BaSrHgGe in F-43m / PBEsol / calculated electronic band gap 0.00 eV